Compound  Space group  Theory  Remark  Result
CaMg$_{4}$Te$_{5}$  I4/mmm, No. 139  r²SCAN+rVV10  -  mass density 4.72 g cm⁻³; formation energy with respect to competing phases 53 meV atom⁻¹; cohesion energy 3.36 eV/atom
Cr$_{2}$Cu$_{5}$Ga$_{3}$  C2/m, No. 12  r2SCAN  -  V/N 12.7 Å3/atom
Bi$_{2}$FePdO$_{6}$  P2$_{1}$/c, No. 14  r²SCAN+U+rVV10  -  mass density 9.16 g cm⁻³; formation energy with respect to competing phases 74 meV atom⁻¹; DOS at E$_{F}$ 0.15 per eV per atom
Sc2Fe  P-1  r2SCAN  the magnetic order is undecided  net magnetic moment μ 0.00 Bohr magnetons per atom